[GGA-PBEsol] (112̄0) CsKBr₂ surface (#164), 9.4 Å film: conduction band minimum below the vacuum level = 1.70 eV
[HSE] (111) c-silicon surface, 9.5 Å film, hydrogen-capped: conduction band minimum below the vacuum level = 3.42 eV
[GGA-PBEsol] (100) SnGe surface (#53), 6.4 Å film, hydrogen-capped: conduction band minimum below the vacuum level = 3.79 eV
[GGA-PBEsol] GaAlS3 (C2/m), (010) surface, 7.2 Å film: conduction band minimum below the vacuum level = 4.28 eV
[RPBE] zinc tin nitride (ZnSnN₂) (#156), (112̄0) surface plane, 6.8 Å film: conduction band minimum below the vacuum level = 4.64 eV
[GGA-PBE] Y2Sc3N5, (100) film, about 10 Å thick ({211} on the underlying cubic axes): conduction band minimum below the vacuum level = 2.81 eV
[HSE06@PBE] SnGeO4 (Cmmm), (010) surface, 9.8 Å film: conduction band minimum below the vacuum level = 6.06 eV
[r²SCAN] (010) InGaAl₂Sb₄ surface (#8), 8.8 Å film: conduction band minimum below the vacuum level = 4.03 eV
[HSE06@PBE] stishovite (SiO2) (P42/mnm), (110) surface, 12.0 Å film: conduction band minimum below the vacuum level = 3.46 eV; vs experiment: SiO2 (phase not stated): electron affinity = 0.9 eV
[r²SCAN] (110) zinc-blende indium antimonide surface (#216), 9.2 Å film: conduction band minimum below the vacuum level = 3.80 eV; vs experiment: electron affinity = 4.59 eV (single crystal, (110) face, photoelectric threshold minus gap)
[GGA-PBEsol] HZO (HfZrO₄) (#7), (010) surface plane, 10.5 Å film: conduction band minimum below the vacuum level = 3.26 eV
[HSE06@PBE] Al₃GaTeSeS₂, two-dimensional structure (remark: doubtful): conduction band minimum below the vacuum level = 3.52 eV
[PBE0@PBE] (101̄0) w-boron nitride surface (#186), 4.4 Å film: conduction band minimum below the vacuum level = 0.71 eV; vs experiment: BN (cubic, F-43m): electron affinity = -0.3 eV
[HSEsol] (112̄0) Pb₂TeS surface (#166), 8.7 Å film: conduction band minimum below the vacuum level = 3.53 eV
[LAK] CdCl2 (R-3m), sheet, 2 layers: conduction band minimum below the vacuum level = 3.81 eV
[DFT-LDA] GeSi2 (P3m1), (11-20) surface, 7.8 Å film, hydrogen-capped: conduction band minimum below the vacuum level = 3.30 eV
[HSEsol] tungsten disulfide (WS₂), neutral vacancy on the W sublattice in a sheet, under +1.2% of biaxial strain in its plane, 36-atom cell: conduction band minimum below the vacuum level = 5.40 eV
[GGA-PBEsol] Mg₄CaZnCl₁₂, two-dimensional structure: conduction band minimum below the vacuum level = 3.12 eV
[rev-vdW-DF2] Ga₄TeSeS₂ (#8), two-dimensional structure, 2 layers (remark: doubtful): conduction band minimum below the vacuum level = 4.91 eV
[DFT-LDA] (100) Li₂Sr₂CTe surface (#31), 6.2 Å film: conduction band minimum below the vacuum level = 3.03 eV
[GGA-PBEsol] gallium fluoride (GaF₃) (#167), (101̄0) surface plane, 7.2 Å film: conduction band minimum below the vacuum level = 5.99 eV
[GGA-PBE] AlSb (F-43m), (110) surface, 10.9 Å film: conduction band minimum below the vacuum level = 4.34 eV; vs experiment: electron affinity = 3.6 eV (single crystal, (110) face, 300 K)
[GGA-PBEsol] (112̄0) MgZnO₂ surface (#160), 8.1 Å film: conduction band minimum below the vacuum level = 3.63 eV
[DFT-LDA] InGaS2 (R3m), sheet, 1 layer (remark: doubtful): conduction band minimum below the vacuum level = 4.76 eV
[GGA-PBEsol] (112̄0) CSi₃ surface (#156), 8.4 Å film: conduction band minimum below the vacuum level = 4.60 eV
[GGA-PBEsol] Ga2AlAs2Sb (Pmn21), (100) surface, 4.1 Å film: conduction band minimum below the vacuum level = 3.76 eV
[GGA-PBE] (010) Ag₂GeS₃ surface (#36), 3.5 Å film: conduction band minimum below the vacuum level = 3.98 eV
[PBE+U+D3(BJ)] (101̄0) Cu₂InAlO₄ surface (#164), 13.5 Å film: conduction band minimum below the vacuum level = 4.63 eV
[HSE06@PBE] (112̄0) BaSrF₄ surface (#166), 4.3 Å film: conduction band minimum below the vacuum level = 0.96 eV
[GGA-PBE] (001) tetragonal γ-lithium aluminate surface, 4.7 Å film: conduction band minimum below the vacuum level = 2.56 eV
[GGA-PBE] Ta2O5 (Cmmm), (110) surface, 14.9 Å film: conduction band minimum below the vacuum level = 4.15 eV; vs experiment: Ta2O5 (phase not stated): electron affinity = 3.3 eV
[GGA-PBE] (112̄0) BeGeAs₂ surface (#160), 9.7 Å film: conduction band minimum below the vacuum level = 4.81 eV